formula  space group  case  theory  result
Rh$_{2}$PtS$_{4}$  I4$_{1}$/amd  -  BEEF-vdW  density of states within about 0.4 eV of the Fermi level 0.532 states/eV per atom
MgI$_{2}$  R$\bar{3}$m  two-dimensional crystal, 3-layer-thick film  HISS  ionization energy 7.41 eV